Calculated properties

PdGe in P213 / HSE12s / calculated Eg: 0.00 eV